Calculated properties

La₂AlSi₂ in Immm by HISS -> bulk modulus 78 GPa
Ir₄Bi₃SbP₄ in P1 by PBEsol -> bulk modulus 150 GPa
HfVPd₂Si₄ in P4/mmm by PBEsol -> bulk modulus 169 GPa
NbWSiC₃ in P3m1 by PBEsol -> bulk modulus 226 GPa
Zr2TeSe in Imma by PBEsol (remark: doubtful: it relaxed to a cell whose proportions differ from the given one's by over 8%) -> bulk modulus 55 GPa
Ba₂VO₄ in I4/mmm by HSE06 -> bulk modulus 99 GPa
Mg2CdTi3Ru3Ir3 in Imm2 by PBEsol -> bulk modulus 206 GPa
MgHfO3 in R-3 by SevenNet-0 (machine-learned potential) -> bulk modulus 146 GPa
Zr₃HfTi₂Ge₂Si in Amm2 by PBEsol -> bulk modulus 140 GPa
Ti₂Sn₃C₅ in P3m1 by PBEsol -> bulk modulus 146 GPa
RhAsS in P2₁3 by PBEsol -> bulk modulus 166 GPa
Ti2WPd in P4/mmm by PBEsol -> bulk modulus 189 GPa
Ga₃SbTe₂ in P3̄m1 by PET-OMat-S (machine-learned potential) -> bulk modulus 49 GPa
CaLaSe2 in P4/mmm by PET-OMAD-S (machine-learned potential) -> bulk modulus 59 GPa
MoTaAlC in P6₃mc by PBEsol -> bulk modulus 204 GPa
Rb2CaMgAs2 in P-4m2 by PBEsol -> bulk modulus 25 GPa